Simulation summary

Sc4Ru2CuSn in R-3m by r2SCAN meta-GGA -> real part of the relative permittivity at 633 nm 3.6, imaginary part of the dielectric function at 633 nm 13
monoclinic Mg7Sn5 in C2/m, monoclinic by r2SCAN meta-GGA -> real part of the relative permittivity at 633 nm 16, imaginary part of the dielectric function at 633 nm 18